DFT results

With r²SCAN, we obtain for Fe$_{2}$ZnCuS$_{4}$ [I$\bar{4}$2m, #121] an average volume per atom of 18.6 Å³/atom.

Calculations on Al$_{2}$CuAgSe$_{4}$ [I$\bar{4}$2m, #121] with phonons at Γ and the response to a field (r2SCAN) yield a static dielectric constant used in AMSET of 8.7 and an effective PO phonon energy ħω_PO of 38 meV.

With r²SCAN, we obtain for Rh$_{4}$YCa [F$\bar{4}$3m, #216] a magnetic moment of 0.00 μB per atom.

With r2SCAN, from the optical spectrum, we obtain for W$_{3}$KS$_{3}$ [P6$_{3}$/m, #176] a free-carrier plasma energy of 1.94 eV.